DFT results

Pd (Fm-3m), In impurity on the (111) surface, unreconstructed, with the B step (close-packed, with a triangular microfacet), on the vicinal (332) surface with terraces 12.7 Å wide, one In per 8.2 Å of step, relative to In in place of a top-layer Pd atom in the terrace's middle; r²SCAN+rVV10 on rescaled PBEsol geometries (remark: not checked against measurements; run without spin, though the metal is nearly magnetic); site energy for substitution of a step-edge Pd atom -0.06 eV; substitutional site energy at a surface-layer Pd position at the step bottom 0.13 eV; E_site (solute adatom attached to the step, μ_Pd = E_bulk per atom) 0.34 eV; energy of the terrace adatom site, with the extra Pd atom at its bulk chemical potential 1.08 eV
gas-phase dissociation AlCl(OtBu) → AlCl + OtBu; r²SCAN-D4//ωB97X-D3(BJ) (remark: not checked against measurements); bond cleavage energy at 0 K 3.05 eV
clean m-HfO2(001), surface O atom (bonded to 2 Hf, and to Mo of the adsorbate; level with the adsorbate-free surface's top heavy atom) beside intact adsorbed MoO2Cl2, coverage 0.95 per nm²; r²SCAN+rVV10 (remark: the surface is metastable, as it has a lower form; partly dissociated, with a bond stretched by over 18%; at best metastable, as a reacted form is lower; a bond of the surface opens); minimum O–Hf bond length 1.98 Å; max. O-Hf bond distance 2.09 Å; interatomic distance of the O-Mo bond (substrate to adsorbate) 2.19 Å
the gas-phase dissociation ZnMe(OH) → Zn(OH) + CH3; r²SCAN-D4//ωB97X-D3(BJ) (remark: not checked against measurements); bond cleavage energy at 0 K 3.03 eV
In-Ga-Zn oxide (amorphous, 5:1:6 metal atomic ratio), Zn atom (bonded to 4 O; 3.17 Å from the defect) at an O vacancy (charge +2; the missing O was bonded to 2 In and 1 Ga; nearest metals In at 2.2 Å, Ga at 2.5 Å, Zn at 3.2 Å, Zn at 3.3 Å and In at 3.3 Å); LAK on r²SCAN geometries (remark: such values missed their lab check; a learned potential made the glass; includes a lasting rearrangement of the glass); ⁶⁷Zn quadrupolar coupling constant C_Q 26.8 MHz
gaseous Zr(NH2)2(NMe2), name: diamido(dimethylamido)zirconium; binary-encounter-Bethe (BEB) theory on Hartree-Fock orbitals with an ωB97M-V threshold (remark: not checked against measurements; Hartree-Fock's electronic state may differ from DFT's); Maxwell-averaged electron ionisation rate coefficient ⟨σv⟩ at Te = 2 eV 1.9e-15 m³/s; Maxwell-averaged electron ionisation rate coefficient ⟨σv⟩ at Te = 3 eV 8.2e-15 m³/s; Maxwell-averaged electron ionisation rate coefficient ⟨σv⟩ at Te = 5 eV 3.5e-14 m³/s; Maxwell-averaged electron ionisation rate coefficient ⟨σv⟩ at Te = 10 eV 1.4e-13 m³/s
amorphous InGaZnO4 (a-InGaZnO4), O atom (bonded to 1 In, 2 Ga and 1 Zn; 2.55 Å from the defect) at an O vacancy holding one H (charge -1; as H on metal; the missing O was bonded to 2 Ga and 1 Zn; nearest metals Ga at 1.6 Å, Zn at 1.6 Å, Ga at 1.9 Å, Zn at 3.6 Å and Ga at 3.8 Å); HSE06 on r²SCAN geometries (remark: such values missed their lab check; a learned potential made the glass; metals trap two of the electrons, and in HSE06 such forms are almost never as stable as charge +1; includes a lasting rearrangement of the glass); nuclear quadrupole coupling constant C_Q of ¹⁷O 5.16 MHz
a free-standing (001) film of 6 cation layers cut from polar orthorhombic (Pca21) ZrO2, polar axis c, in-plane lattice relaxed, with areas as cut, with 1 × (OH⁻ added on the positive face and H⁺ added on the negative face) per 27 Å² cell; r²SCAN+rVV10 (remark: not checked against measurements); cation layer 1–2 spacing (numbering from the +P face) 2.442 Å; cation layer 2–3 spacing (numbering from the +P face) 2.535 Å; cation layer 3–4 spacing (numbering from the +P face) 2.530 Å; cation layer 4–5 spacing (numbering from the +P face) 2.560 Å; cation layer 5–6 spacing (numbering from the +P face) 2.511 Å
reaction Ir(CH2CHCH2)3(g) + Al(CH3)3(g) → IrAl(s) + 6 C2H4(g); CCSD(T) with measured sublimation enthalpies and rev-vdW-DF2's formation energy of the solid; ΔH_rxn(298 K) -0.42 eV
single gas-phase pair of neutral Na and Mn atoms, lowest electronic state found, head-on collision, by centre-of-mass energy; scalar-relativistic PBE0 (remark: not checked against measurements); distance of closest approach at 1 eV 2.230 Å; distance of closest approach at 3 eV 1.820 Å; distance of closest approach at 10 eV 1.432 Å; distance of closest approach at 30 eV 1.147 Å; distance of closest approach at 100 eV 0.861 Å; distance of closest approach at 300 eV 0.611 Å
oxidative addition reaction RhH(CO)3 + H2O → RhH2(OH)(CO)3 in the gas phase; ωB97M-V//ωB97X-D3(BJ) (remark: this method missed its lab check on transition metals' reaction enthalpies; a species has a lower, rearranged form); enthalpy of reaction at 298 K 76.6 kJ mol⁻¹; reaction Gibbs energy ΔrG at 100 °C and 1 bar 131.5 kJ mol⁻¹; reaction Gibbs energy ΔrG at 200 °C and 1 bar 146.3 kJ mol⁻¹; reaction Gibbs energy ΔrG at 300 °C and 1 bar 161.0 kJ mol⁻¹; reaction Gibbs energy ΔrG at 400 °C and 1 bar 175.4 kJ mol⁻¹
pristine Rh(111), surface Rh atom (bonded to 9 Rh, and to Ti of the adsorbate; level with the adsorbate-free surface's top heavy atom) beside intact adsorbed TiF4, coverage 1.01 per nm²; PBEsol ΔSCF on r²SCAN+rVV10 geometries (remark: its lab check passed, but had no case like this); Rh 3d5/2 core-level binding energy (CLBE, Fermi-level reference, aligned to one measured peak) 306.93 eV; Rh 3d5/2 CLS relative to the substrate component -0.29 eV
germanium (space group Fd-3m) substitutionally doped with carbon to 6.8×10²⁰ atoms/cm³ (1.56 atomic percent), periodic array of neutral dopants, at the undoped r2SCAN lattice, no spin-orbit coupling, conduction band edge taken at L; LAK on r²SCAN geometries (remark: not checked against measurements); conduction band velocity normalized to the undoped band's at the level one electron per dopant would reach (corrected for the dopant array's band folding) 0.87; unfolded conduction band (CB) weight at the Fermi level for an electron density equal to the dopant density 77 %; C-derived fraction of the conduction band (CB) at the nominal Fermi level for one electron per impurity 5.2 %; pre-doping CB weight on the replaced atom at EF for 1 e⁻ per dopant 1.6 %
Mn replacing Cu at the Σ5 (310) symmetric tilt boundary about [001] in the θ phase CuAl2, one solute atom per 0.91 nm²; DFT-PBEsol (remark: not checked against measurements); ΔW_sep per solute atom (Rice-Wang), solute at the most stable site of either fracture surface, negative for embrittlement 0.53 eV
wurtzite AlN, native nitrogen interstitial (N_i), charge +2, spin 1/2, about C1 symmetry, nucleus: Al with 4 N at 1.82 to 1.99 Å, 2.54 Å from the atom with the most spin; DD-PBE0 on HSE06 geometries; ²⁷Al quadrupolar coupling constant 21.1 MHz; integrated spin magnetization in the atom's Voronoi volume 0.021 electrons
tetragonal (P42/nmc) Hf0.5Zr0.5O2 with Y on 3.12% of the cation sites, Ga on 3.12% of the cation sites and compensating vacancies on 1.56% of the O sites, stress-free, one quasi-random Hf15Zr15YGaO63 cell; DFT (LDA) (remark: the same calculation in r2SCAN+rVV10 missed its lab check; linear only in small fields); εr^S (static, mean) 39.7; minimum principal value of the static relative permittivity tensor at fixed strain 20.7; middle eigenvalue of the static dielectric tensor at fixed strain 48.6; highest principal static relative permittivity at constant strain 49.8
reaction of gaseous MoF5 with 13/2 SiHCl3(g) to give solid MoSi2, 13/4 SiCl4(g), 5/4 SiF4(g) and 13/2 HCl(g); optB88-vdW//rev-vdW-DF2 (remark: this method missed its lab check, putting depositions too far uphill); reaction energy without zero-point or thermal corrections -1.40 eV; free energy change of the reaction at 200 °C, 1 bar of each gas -2.98 eV; free energy change of the reaction at 300 °C, 1 bar of each gas -3.29 eV; free energy change of the reaction at 400 °C, 1 bar of each gas -3.60 eV
SiI3N(C(CH3)(NCH3))(CH3) adsorbed on Si-terminated IrSi(011) (axes b < a < c); optB88-vdW//rev-vdW-DF2 (remark: the same calculation in rev-vdW-DF2 missed its lab check on binding energies; a lower, chelated state may have been missed); harmonic Gibbs free energy of adsorption at 10 Pa and 200 °C 0.03 eV; harmonic Gibbs free energy of adsorption at 10 Pa and 300 °C 0.37 eV; harmonic Gibbs free energy of adsorption at 10 Pa and 400 °C 0.70 eV
Ca and Ti co-doped wurtzite AlN (16.7% and 16.7% of cation sites, respectively), (0001) film at -2% biaxial strain, one quasi-random Al32Ca8Ti8N48 cell; r²SCAN+rVV10; mean Born effective charge of Al, ⊥ c 2.66 e; mean Born dynamical charge of Al along [0001] or [001] (c axis) 2.76 e; mean Born effective charge of Ca, ⊥ c 2.24 e; mean Born dynamical charge of Ca along [0001] or [001] (c axis) 2.28 e; mean Born effective charge of Ti, ⊥ c 3.40 e; mean Born dynamical charge of Ti along [0001] or [001] (c axis) 3.54 e
In-Ga-Zn oxide (amorphous, 2:1:1 metal atomic ratio), In atom (bonded to 6 O; 3.92 Å from the defect) at an O vacancy (charge 0; the missing O was bonded to 2 Ga and 1 Zn; nearest metals Zn at 1.5 Å, Ga at 1.6 Å, Ga at 2.3 Å, Ga at 2.5 Å and Ga at 3.4 Å); DFT-r2SCAN (remark: not checked against measurements; a learned potential made the glass; with the core hole its sign may differ); initial-state chemical shift of the In 1s binding energy from its mean in the defect-free film 0.30 eV; initial-state In 1s core-level shift (CLS) from the same atom's binding energy in the pristine structure 0.05 eV
low quartz (SiO2), substitutional magnesium on the silicon site (MgSi); DFT-r2SCAN (remark: this charge state isn't settled); dNN(Mg–O) at q = +3 1.92 Å; Mg off-site displacement, q = +3 2.28 Å; dNN(Mg–O) at q = -1 1.84 Å; Mg off-site displacement, q = -1 0.36 Å; dNN(Mg–O) at q = -2 1.89 Å; Mg off-site displacement, q = -2 0.19 Å
reaction Ni(iPr-amd)* → Ni* + iPr-amd* on Ni/Si-terminated NiSi(111), iPr-amd: N,N'-diisopropylacetamidinate; RPBE//rev-vdW-DF2 (remark: this method puts whole depositions too far uphill); reaction energy for separately adsorbed reactants and products 0.33 eV
OH-terminated amorphous Al2O3 (7.2 OH nm⁻²), C atom (bonded to 3 H and Si; one of 3 alike) of intact adsorbed SiMe3(OEt), coverage 0.90 per nm²; HSE06 ΔSCF on r²SCAN+rVV10 geometries (remark: not checked against measurements; one small patch, and a learned potential made the glass; the surface is metastable, as it has a lower form); core-level C 1s binding-energy shift (relative to C bonded to 3 H and Si in gaseous SiMe3(OEt)) 0.04 eV
4H-SiC (P63mc), interstitial C next to interstitial H, 4H polytype, charge -1, C1 symmetry, local vibrational mode: the highest of 7 found about its light atoms, mainly a stretch of C-H; DFT-r2SCAN (remark: further local modes may be missing); Δω_harm (H→D at the defect) -798.6 1/cm; harmonic H/D frequency ratio with the defect's H replaced by D 1.366; harmonic isotopic shift Δν relative to ¹²C on ¹³C labeling of the defect's C atom -7.7 1/cm
gas-phase reaction InCl2(NiPr2) → InCl2(NHiPr) + propene; ωB97M(2)//PBE0-D3(BJ) (remark: not checked against measurements); enthalpy of activation at 298 K (one step) 271.7 kJ mol⁻¹
homogeneous gas reaction MoOCl4 + SiCl2 → MoO(SiCl3)Cl3 (bond insertion); ωB97M-V//ωB97X-D3(BJ) (remark: this method missed its lab check on transition metals' reaction enthalpies); enthalpy of reaction at 298 K -198.2 kJ mol⁻¹; reaction Gibbs energy ΔrG at 100 °C and 1 bar -134.0 kJ mol⁻¹; reaction Gibbs energy ΔrG at 200 °C and 1 bar -116.0 kJ mol⁻¹; reaction Gibbs energy ΔrG at 300 °C and 1 bar -98.0 kJ mol⁻¹; reaction Gibbs energy ΔrG at 400 °C and 1 bar -80.1 kJ mol⁻¹
polar orthorhombic (Pca21) Hf0.5Zr0.5O2 with B on 6.25% of the cation sites and compensating vacancies on 1.56% of the O sites, stress-free, one quasi-random Hf15Zr15B2O63 cell, single domain, axis 1 the long one and 3 along the polarization as counted from fluorite; DFT-r2SCAN (remark: not checked against measurements); elastic modulus C44 75 GPa; elastic modulus C55 48 GPa; elastic modulus C66 94 GPa
gaseous Fe(CO)4⁻, doublet, anion of: tetracarbonyliron; ωB97X-D3(BJ); vibrational zero-point energy 0.890 eV
InGaZnO4:Sb (R3m) at a doping concentration of 7.7×10²⁰ cm⁻³ (6.25% of Ga replaced), crystal with Ga and Zn in separate layers, periodic array of neutral dopants, at the undoped r2SCAN lattice, no spin-orbit coupling; LAK on r²SCAN geometries (remark: not checked against measurements); theoretical mean energy of the Sb s level in the gap (above the valence band edge) 1.73 eV; theoretical bottom of the Sb s level in the gap (above the valence band edge) 1.64 eV; theoretical top of the Sb s level in the gap (above the valence band edge) 1.78 eV; filling of the Sb s level in the gap 100 %; share on Sb of the Sb s level in the gap 31 %
V_O near the a-HfO2/a-SiO2 interface, 0.3 Å into the amorphous HfO2 from interface 1, at a site bonded to 1 Hf + 1 Si; TASK (remark: one site in one model; a metastable level in HSE06; the same calculation in HSE06 missed its lab check); +1/0 CTL referenced to the VBM of amorphous HfO2 1.93 eV
gas-phase reaction HfMe4 + H2S → HfMe3(SH) + CH4; transition-state theory on r²SCAN-D4//PBE0-D3(BJ) (remark: not checked against measurements; the barrier from the reactants' complex may be much higher); log10 of the pseudo-first-order rate coefficient (s⁻¹) at 200 °C under 100 Pa of the co-reactant 1.5; log10 of the pseudo-first-order rate coefficient (s⁻¹) at 300 °C under 100 Pa of the co-reactant 1.8; log10 of the pseudo-first-order rate coefficient (s⁻¹) at 400 °C under 100 Pa of the co-reactant 2.1
gas-phase reaction SrF2 → SrF + F; a collision-limit estimate on r²SCAN-D4//PBE0-D3(BJ) (remark: not checked against measurements); common logarithm of an upper bound on the high-pressure-limit rate constant in s⁻¹ at 200 °C -47.1; common logarithm of an upper bound on the high-pressure-limit rate constant in s⁻¹ at 300 °C -36.1; common logarithm of an upper bound on the high-pressure-limit rate constant in s⁻¹ at 400 °C -28.4